Crystal  Symmetry  Case  Method  Remark  Result
vanadium aluminum carbide MAX phase  P63/mmc  +2.4% strain along [11-20], no Poisson relaxation  PBEsol  -  density of states N(E) averaged over approximately E_F ± 0.2 eV 0.573 states/eV per atom; strain energy E_s 6.904 meV per atom; σ_uniaxial (tensile > 0) 8.041 GPa
TiVCo2  Pmm2  -  PBE  -  density of states N(E) averaged over approximately E_F ± 0.2 eV 1.259 states/eV per atom; average electron speed at the Fermi level 2.327 10⁵ m/s
ZrTi3Si3Ge  Pm  -  PBEsol  -  density of states N(E) averaged over approximately E_F ± 0.2 eV 0.291 states/eV per atom
hexagonal scandium cadmium germanide ScCdGe  P63mc  -  PBE  -  density of states N(E) averaged over approximately E_F ± 0.2 eV 0.409 states/eV per atom
cubic intermetallic TiIn  Pm-3m  -  PBE  -  density of states N(E) averaged over approximately E_F ± 0.2 eV 1.458 states/eV per atom; average electron speed at the Fermi level 2.361 10⁵ m/s; spin polarisation near the Fermi level 5.74 %; maximum local spin moment 0.292 μ_B; total energy with respect to the CuPt structure type -5.39 meV per atom
ordered TiS0.5Se1.5  -  nanosheet, uniaxially strained in-plane by +0.75%, normal to a shortest lattice vector  LDA  doubtful  density of states N(E) averaged over approximately E_F ± 0.2 eV 0.247 states/eV per atom
rhombohedral niobium telluride Nb4Te3  R-3m  -  LAK  -  density of states N(E) averaged over approximately E_F ± 0.2 eV 0.976 states/eV per atom
tetragonal strontium silver arsenide SrAg2As2  I4/mmm  -  PBE  -  density of states N(E) averaged over approximately E_F ± 0.2 eV 0.382 states/eV per atom
trigonal tantalum tungsten nitride TaWN2  P3m1  ε_[0001] = +2%, uniaxial  SCAN  -  density of states N(E) averaged over approximately E_F ± 0.2 eV 0.763 states/eV per atom; average electron speed at the Fermi level 2.622 10⁵ m/s; strain energy E_s 4.998 meV per atom; σ_uniaxial (tensile > 0) 6.381 GPa
cubic intermetallic RbBi2  Fd-3m  -  r2SCAN  doubtful  density of states N(E) averaged over approximately E_F ± 0.2 eV 0.646 states/eV per atom
Hf2ZrTiN4  Cm  +3% biaxial strain in the (010) plane, other dimensions held  PBE  -  density of states N(E) averaged over approximately E_F ± 0.2 eV 0.379 states/eV per atom; strain energy E_s 35.77 meV per atom; direction-averaged in-plane stress σ_ip (positive for tension) 15.76 GPa
orthorhombic HfNb2CN2  Imm2  ε_[010] = -2.4%, uniaxial  PBE  -  density of states N(E) averaged over approximately E_F ± 0.2 eV 0.286 states/eV per atom
Ag6InSn  Pmm2  +1.5% biaxial strain in the (100) plane  r2SCAN+D3(BJ)+SOC  -  density of states N(E) averaged over approximately E_F ± 0.2 eV 0.282 states/eV per atom; strain energy E_s 3.607 meV per atom; direction-averaged in-plane stress σ_ip (positive for tension) 1.913 GPa
TiSi2TaC4  P3m1  -  PBE  -  density of states N(E) averaged over approximately E_F ± 0.2 eV 0.282 states/eV per atom
rhombohedral scandium bismuth manganese oxide ScBi2MnO6  R3  -  PBE  -  density of states N(E) averaged over approximately E_F ± 0.2 eV 0.399 states/eV per atom; spin polarisation near the Fermi level 100 %; maximum local spin moment 3.607 μ_B
ScNbAs2Cl2  P-6m2  -  PBE  -  density of states N(E) averaged over approximately E_F ± 0.2 eV 0.645 states/eV per atom